Relaxed structures from a DFT study of N on O's site near the interface of amorphous Al2O3 on amorphous InGaZnO4

They can include metastable forms and reference structures, such as a clean host or a free molecule. Learned potentials proposed many of the starting structures, and made any amorphous part.

A periodic cell (Al104Ga40In40NO315Zn40, charge -1), relaxed in HSE06:
540
Lattice="11 11 0 -11 11 0 0 0 25.6374" pbc="T T T"
Ga -2.622 3.737 0.221
O -3.425 9.454 0.227
O 7.603 9.463 0.222
O 0.282 20.887 0.238
O 0.262 9.922 0.251
Ga -2.714 14.758 0.306
In 2.635 14.927 0.406
In 2.604 3.976 0.484
O -5.287 7.169 0.625
O 5.706 7.257 0.605
Zn -4.099 11.215 0.648
Zn 6.855 11.169 0.681
Zn 3.516 11.541 0.657
Zn -7.472 11.551 0.663
In 3.599 7.558 1.028
Ga -5.292 16.37 1.04
In -1.578 20.065 1.044
O -1.999 5.326 1.066
In -0.038 6.135 1.119
In -7.402 7.493 1.06
O 1.412 7.707 1.087
In -1.595 9.074 1.061
O -2.014 16.329 1.065
Ga 5.713 16.28 1.053
In -0.029 17.127 1.145
O 1.417 18.697 1.121
O -5.134 14.229 1.161
O 5.817 14.214 1.177
O 3.854 16.37 1.248
O 3.86 5.432 1.257
O -1.902 2.697 1.599
Zn 0.008 2.882 1.581
O -7.646 9.81 1.576
O 3.336 9.82 1.595
O -7.937 13.225 1.623
O 3.038 13.219 1.616
O -1.924 13.69 1.611
Zn -0.007 13.905 1.614
O 0.391 0.947 1.709
O 0.38 11.976 1.734
Zn -9.523 9.637 1.821
Zn 1.461 9.626 1.829
O 0.931 4.473 2.177
O 0.894 15.49 2.203
O -5.176 11.291 2.325
O 5.825 11.274 2.381
O -1.345 7.532 2.528
O 8.817 10.542 2.503
O -2.191 10.564 2.495
O -1.326 18.526 2.521
Ga -5.166 13.114 2.555
Ga 5.834 13.105 2.572
O -4.609 16.593 2.836
O -4.611 5.563 2.853
Zn -2.545 5.772 2.902
Zn -2.546 16.802 2.918
O -6.694 7.693 3.065
O 4.31 7.717 3.058
Ga -0.625 11.294 3.09
Ga 10.38 11.292 3.076
Ga -8.139 13.028 3.422
Ga 2.849 13.03 3.417
Zn -2.133 2.864 3.495
O 0.41 9.721 3.492
In -6.715 9.878 3.451
In 4.28 9.889 3.473
Zn -2.14 13.862 3.518
O 0.425 20.724 3.491
O 1.076 6.723 3.698
O 1.084 17.727 3.732
O -3.829 13.054 3.823
O 7.181 13.06 3.825
O -6.383 13.673 3.864
O 4.609 13.662 3.874
Ga 1.365 4.878 3.952
Ga -0.254 7.969 3.953
Zn -5.988 15.682 3.953
Zn 5.003 15.671 3.968
Ga 1.355 15.878 3.968
Ga -0.241 18.979 3.953
In -3.612 10.908 4.137
In 7.388 10.906 4.139
O -8.079 11.353 4.111
O 2.904 11.358 4.122
Zn 2.896 7.124 4.239
O -1.697 4.551 4.265
In -4.974 7.324 4.282
In 6.017 7.34 4.289
O -1.706 15.557 4.263
Zn 2.903 18.117 4.273
O 1.669 3.012 4.369
O -4.963 9.383 4.398
O 6.023 9.392 4.447
O 1.657 14.01 4.37
O -0.866 1.457 4.481
O 3.227 5.187 4.544
O -0.881 12.455 4.494
O 3.221 16.178 4.562
O -3.111 6.91 5.036
Zn -9.372 10.188 5.023
Zn 1.615 10.184 5.028
O -3.109 17.916 5.019
O -8.011 8.838 5.122
O 2.973 8.831 5.122
O -2.254 10.074 5.52
O 8.749 10.08 5.52
Ga -5.29 13.408 5.494
Ga 5.705 13.407 5.503
O -4.829 15.213 5.515
O 6.166 15.21 5.53
Zn 0.131 2.967 5.661
O -0.374 8.113 5.747
Zn 0.133 13.955 5.672
O -0.375 19.118 5.747
O 0.866 4.915 5.87
O -4.428 11.877 5.942
O 6.575 11.882 5.946
O 0.857 15.908 5.888
In -2.758 5.011 5.953
In -2.766 16.02 5.952
O -5.946 6.843 6.12
O 5.057 6.843 6.126
In 2.797 4.031 6.347
In 2.791 15.03 6.364
In -1.226 11.54 6.5
In 9.781 11.549 6.487
In -2.344 8.231 6.585
O -6.858 13.32 6.574
O 4.141 13.321 6.586
In -2.345 19.238 6.579
Zn 0.283 6.54 6.716
O -10.165 10.742 6.72
O 0.824 10.736 6.725
Zn 0.278 17.543 6.713
In -7.126 8.302 6.932
In 3.867 8.3 6.928
O -1.263 2.607 7.035
O -1.263 13.6 7.046
Zn -8.26 11.945 7.111
Zn 2.743 11.94 7.112
O 1.494 2.542 7.181
O 1.494 13.534 7.189
O -6.843 10.397 7.298
O 4.153 10.396 7.296
Zn -5.372 5.399 7.381
O -1.599 6.306 7.375
Zn -5.375 16.402 7.388
O -1.608 17.31 7.371
O 1.733 7.698 7.611
O 1.735 18.699 7.607
In -4.628 10.825 7.675
In 6.373 10.823 7.673
O -3.568 4.439 7.786
O -3.941 8.821 7.82
O 7.063 8.821 7.82
O -3.573 15.437 7.783
Ga 0.818 9.309 7.919
Ga 0.822 20.312 7.911
O 3.982 4.493 7.989
O 3.984 15.495 7.999
O -2.562 11.426 8.161
O 8.442 11.431 8.151
In -2.915 13.562 8.513
In 8.089 13.563 8.51
Ga -6.591 13.724 8.552
Ga 4.414 13.722 8.558
O -0.864 20.062 8.643
O -0.867 9.062 8.654
O -4.921 12.895 8.657
O 6.084 12.896 8.664
In 0.248 3.022 8.807
In 0.239 14.018 8.811
Zn -2.435 5.511 9.014
O -6.804 8.332 9.028
O 4.199 8.331 9.024
Zn -2.442 16.512 9.012
O -7.668 12.173 9.111
O 3.336 12.17 9.115
Ga -7.115 10.227 9.188
Ga 3.888 10.225 9.189
O -5.093 6.114 9.277
O 5.907 6.11 9.285
O -9.025 9.772 9.347
O 1.977 9.771 9.348
O -0.029 1.095 9.543
O -1.557 3.791 9.634
Zn 2.254 7.599 9.578
In -4.71 8.139 9.649
In 6.291 8.139 9.647
O -0.034 12.092 9.55
O -1.565 14.793 9.639
Zn 2.25 18.597 9.576
O -5.305 10.388 9.791
O 5.7 10.388 9.787
O 1.662 3.897 10.02
In -1.635 10.931 10
In 9.37 10.931 9.983
O 1.655 14.898 10.019
Zn -9.331 11.513 10.147
Zn 1.67 11.514 10.142
Ga -1.018 18.908 10.139
O -2.675 7.055 10.228
Ga -1.018 7.909 10.152
O -2.676 18.058 10.225
Ga 4.696 5.294 10.386
O 0.484 6.93 10.396
O -6.492 14.437 10.369
O 4.505 14.441 10.373
Ga 4.692 16.299 10.373
O 0.478 17.922 10.389
Zn -4.87 12.244 10.558
Zn 6.141 12.24 10.564
O -2.916 12.505 10.596
O 8.094 12.502 10.596
O 3.218 6.437 10.769
O 3.211 17.434 10.768
Ga 2.86 3.023 11.195
Ga 2.858 14.026 11.192
O -1.268 9.372 11.317
O -1.258 20.374 11.302
In 1.189 5.33 11.607
In 1.175 16.32 11.604
In -1.802 2.844 11.744
O -8.823 12.414 11.725
O 2.172 12.42 11.72
In -1.819 13.843 11.752
O -7.626 9.364 11.874
O 3.378 9.367 11.861
O -5.567 5.934 12.033
O 5.439 5.935 12.04
Zn -3.465 6.268 11.976
Ga -6.787 7.52 11.993
Ga 4.221 7.522 11.992
O -5.115 8.484 11.961
O 5.889 8.489 11.959
Zn -3.463 17.274 11.977
O -5.744 12.209 12.247
O 5.255 12.218 12.249
O -0.062 3.71 12.262
O -0.066 14.685 12.27
O -2.901 4.509 12.395
Zn -6.01 10.326 12.421
Zn 4.986 10.334 12.427
O -2.899 15.519 12.405
O 2.85 4.275 12.507
O 2.832 15.267 12.515
O -0.864 1.098 12.807
O -0.878 12.076 12.796
Ga 0.959 1.26 13.091
Ga -1.218 8.935 13.119
Ga 0.943 12.267 13.07
Ga -1.211 19.935 13.099
O -2.715 7.752 13.219
O -2.711 18.759 13.212
Ga 2.283 9.114 13.348
O 0.536 8.283 13.432
Ga -8.714 9.12 13.365
Zn 4.343 15.9 13.446
O 0.541 19.282 13.424
Zn 4.353 4.898 13.459
O 3.268 7.362 13.527
O 3.266 18.352 13.531
O 0.597 5.623 13.643
O 0.579 16.615 13.634
Ga -5.064 13.024 13.709
Ga 5.927 13.035 13.715
Ga -4.326 8.425 13.781
Ga 6.679 8.438 13.776
O -3.212 13.179 13.784
O 7.777 13.18 13.795
O 1.534 10.751 13.931
O -9.466 10.748 13.965
O -5.132 14.824 14.028
O 5.865 14.839 14.027
Al 0.069 4.006 14.054
Al -3.249 4.053 14.063
O -4.771 10.173 14.093
O 6.231 10.185 14.088
Al 0.054 15 14.061
Al -3.259 15.058 14.07
O 1.056 2.564 14.324
O 1.007 13.536 14.342
O -1.526 9.927 14.613
O 9.482 9.939 14.583
Al 0.651 17.979 14.644
Al 0.646 6.985 14.659
O -1.553 3.829 14.833
In -1.702 12.057 14.797
In 9.297 12.069 14.803
O -1.568 14.83 14.845
O -3.538 5.57 15.045
O -7.897 9.216 15.136
O 3.111 9.234 15.119
O -3.542 16.581 15.05
O -5.263 7.591 15.237
O 5.752 7.61 15.237
Al -7.36 7.493 15.348
Al 3.644 7.511 15.344
O 4.134 5.705 15.361
O -5.68 12.447 15.395
O 5.3 12.446 15.397
O 4.124 16.687 15.366
O -0.804 7.231 15.61
O -0.8 18.236 15.587
O 1.976 6.777 15.747
Al -9.05 10.422 15.721
Al 1.944 10.432 15.675
Al -4.828 10.917 15.694
Al 6.173 10.928 15.693
O 1.968 17.764 15.746
Al -5.174 5.663 15.838
O 3.087 3.416 15.857
O 3.065 14.403 15.858
Al -5.17 16.715 15.857
Al -2.355 17.488 16.049
Al -1.172 19.973 16.03
Al 1.415 2.533 16.083
O 0.676 4.279 16.098
Al 2.451 5.057 16.102
Al -2.362 6.477 16.058
Al -1.177 8.961 16.075
Al 1.397 13.528 16.094
O 0.658 15.273 16.093
Al 2.442 16.048 16.108
O -3.186 11.309 16.226
O 7.815 11.304 16.227
O -8.751 12.008 16.325
O 2.223 11.999 16.325
O -0.45 1.891 16.412
O -2.819 8.228 16.375
O 8.204 8.244 16.365
O 0.46 9.652 16.379
Al -6.394 13.77 16.433
Al 4.579 13.751 16.448
O 0.436 20.661 16.416
O -0.486 12.881 16.453
Al -1.167 3.576 16.659
Al -1.18 14.586 16.664
O -5.474 9.729 16.814
O 5.529 9.735 16.804
O -5.247 15.118 16.796
O 5.748 15.079 16.791
Al -4.495 8.191 16.947
Al 6.542 8.238 16.96
O -2.066 5.135 17.194
O -2.929 13.809 17.238
O 8.087 13.796 17.218
O -2.074 16.153 17.2
O -7.055 7.645 17.313
O 3.953 7.661 17.298
O -4.35 6.363 17.375
O -4.343 17.415 17.389
Al -3.703 4.302 17.617
Al -3.707 15.324 17.635
O -8.293 10.145 17.679
O 2.715 10.151 17.694
Al 7.879 12.148 17.785
Al -3.112 12.154 17.773
O 2.516 5.222 17.87
Al -6.831 9.295 17.852
Al 4.185 9.306 17.855
O -6.705 12.94 17.942
O 2.501 16.214 17.875
O 4.237 12.947 17.963
O 1.54 2.589 18.068
Al 0.975 9.568 18.09
O 1.51 13.583 18.065
Al 0.932 20.585 18.138
Al 2.597 12.046 18.159
Al -8.373 12.052 18.155
Al 2.739 6.88 18.355
Al 2.72 17.87 18.372
O -0.679 3.508 18.5
O -0.695 14.52 18.5
O 1.359 7.93 18.561
O -0.826 9.079 18.555
O -4.521 11.528 18.643
O 6.413 11.558 18.608
Al -0.132 12.796 18.642
O 1.364 18.95 18.599
Al -0.097 1.795 18.658
Al 1.16 4.305 18.651
O -4.27 8.461 18.726
O 6.814 8.534 18.735
O -1.688 11.813 18.747
O 9.361 11.827 18.685
Al 1.139 15.307 18.659
O -0.826 20.129 18.686
O -10.092 11.229 18.838
O 0.841 11.201 18.815
O 0.116 5.726 18.945
O 0.113 16.752 18.928
Al -3.797 6.749 19.16
Al -1.542 16.047 19.241
Al -3.78 17.807 19.163
O -3.519 4.703 19.331
Al -1.542 5.018 19.255
O -2.061 6.804 19.34
Al -0.317 7.423 19.282
O -3.518 15.726 19.344
Al -0.317 18.456 19.335
O -2.053 17.825 19.375
Al -5.885 12.499 19.476
Al 5.059 12.474 19.49
O -6.45 9.328 19.629
O 4.558 9.304 19.617
Al -1.526 10.3 19.642
Al 9.395 10.397 19.745
Al -4.627 9.948 19.785
Al 6.406 9.992 19.836
O 3.271 11.846 19.895
O -7.648 11.867 19.886
O 3.476 6.737 19.956
O 3.487 17.696 19.965
O 1.911 4.235 20.346
O 5.953 6.374 20.33
O -5.026 6.334 20.379
O 0.435 12.918 20.436
O 6.089 13.688 20.423
O 1.891 15.223 20.353
O 0.456 1.913 20.463
O -3.014 10.164 20.491
O -5.023 13.798 20.463
Al -6.129 7.727 20.747
Al 4.879 7.767 20.731
N 7.894 10.688 20.683
Al -10.014 11.187 20.725
Al 0.964 11.202 20.702
O 2.014 9.738 20.828
Al 6.2 15.532 20.788
Al -4.838 15.621 20.789
O -8.919 9.743 20.855
Al -7.237 10.448 20.947
O -5.427 11.341 20.878
O 5.436 11.277 20.904
O -1.249 4.667 20.99
O 0.095 7.483 20.998
Al 3.722 10.403 20.97
O -1.221 15.691 20.965
Al 2.96 5.481 21.068
O -0.576 10.384 21.073
Al 3.003 16.413 21.08
O 0.135 18.436 21.05
O -0.509 21.321 21.084
O 6.299 8.736 21.417
O -4.792 8.769 21.444
Al 1.316 3.001 21.478
Al 6.924 12.325 21.483
Al 1.309 13.973 21.475
O 4.432 15.443 21.6
O 4.388 4.587 21.668
Al 0.055 5.785 21.821
Al 1.635 8.176 21.759
Al -4.405 12.653 21.818
Al 0.1 16.741 21.827
Al 1.695 19.144 21.78
O -7.365 8.237 22.001
O 3.648 8.341 21.957
O 1.842 6.32 22.136
Al -3.413 9.619 22.122
Al 7.651 9.62 22.135
O 1.878 17.243 22.162
O -3.804 4.764 22.319
O -2.748 13.348 22.252
O 8.326 13.259 22.268
O -3.817 15.872 22.309
Al -2.138 4.05 22.416
Al -2.136 15.204 22.404
O -9.998 11.455 22.54
O 0.962 11.479 22.518
O -8.294 13.434 22.494
O 2.695 13.41 22.483
O 0.499 4.008 22.633
O 0.467 14.958 22.64
O -7.131 10.921 22.756
O 3.805 10.898 22.787
Al 4.243 14.172 22.835
Al -0.412 10.254 22.858
Al -6.853 14.351 22.91
Al -0.366 21.192 22.86
O -1.952 9.103 22.991
O -4.016 11.1 22.997
O -1.886 20.012 22.961
O -1.131 6.025 23.097
O 5.605 13.052 23.099
O -5.392 13.382 23.128
O -1.176 16.894 23.117
O 7.16 11.07 23.179
O 0.749 8.875 23.268
Al -8.531 11.838 23.303
Al 2.428 11.826 23.302
O 0.813 19.835 23.282
O -5.927 6.441 23.548
O 5.065 6.599 23.573
Al -6.827 7.894 23.622
Al 4.186 8.086 23.601
Al -4.388 5.729 23.695
Al -5.65 10.825 23.726
Al 5.372 11.093 23.65
Al -4.434 16.809 23.695
Al -1.698 7.492 23.76
Al 8.464 12.333 23.793
Al -1.689 18.428 23.762
Al -2.302 12.734 23.868
O -1.676 3.678 24.191
O -3.397 7.149 24.176
O -5.619 9.118 24.235
O 5.416 9.279 24.183
O 9.965 11.429 24.175
O -1.02 11.535 24.186
O -1.693 14.539 24.2
O -3.393 18.177 24.183
Al 0.094 3.936 24.309
Al 0.094 14.935 24.323
O 4.137 14.433 24.596
O 2.855 8.147 24.738
O -6.93 14.479 24.675
O 2.862 19.022 24.763
Al 1.052 8.429 24.999
O -8.869 11.522 24.959
O 2.107 11.541 24.965
Al -5.289 13.64 25.018
Al 5.749 13.615 25.037
Al 1.072 19.378 25.013
O -4.296 4.588 25.098
Al 6.554 8.278 25.114
O -4.32 15.657 25.092
O 1.027 5.111 25.22
O -0.731 7.694 25.242
Al -4.426 8.198 25.174
O -5.81 11.803 25.216
O 7.518 12.941 25.182
O -3.505 12.965 25.171
O 1.03 16.112 25.217
O -0.702 18.639 25.227
O 0.54 2.546 25.297
O 5.194 11.819 25.3
O 0.557 13.572 25.332
Al 0.408 0.725 25.465
Al 0.41 11.749 25.505
